With r2SCAN+rVV10, we obtain for Fm-3m Ag(111) on Cmc21 BaZnF4(110), fit 3 a minimum interfacial distance of 2.45 Å and a dipole-induced potential shift at the interface of -0.232 eV.

Calculations on TiO2(101) (I41/amd) covered by VH2(111) (Fm-3m) with r2SCAN+rVV10 yield a minimum interfacial distance of 1.97 Å and a dipole-induced potential shift at the interface of -0.613 eV.

With r2SCAN meta-GGA, we obtain for a (111)-oriented surface of monoclinic CaGa4O7 (space group C2/c, #15) (a different cut) a surface energy γ of 1.1 J m-2.

Calculations on the interface between CuAu(101) and SrF2(111) with r2SCAN+rVV10 yield an interfacial separation of 2.42 Å.